First-principles data

Formula; Space group; System; Theory; Remark; Isotropic ¹⁷⁷Hf hyperfine coupling a [MHz]; Axial ¹⁷⁷Hf hyperfine coupling b (A∥ = a + 2b) [MHz]
polar orthorhombic HfO2; Pca21, no. 29; H interstitial neighboring a La dopant on a Hf site (H(i)–La(Hf)), charge +1, spin 1/2, about C1 symmetry, nucleus: Hf with 7 O at 2.02 to 2.26 Å, 4.02 Å from the atom with the most spin; r2SCAN on HSE06 geometries; "a lower, rearranged state exists; the electron may be partly the host's own; the isotropic part lacks core polarization"; 11.9; 4.84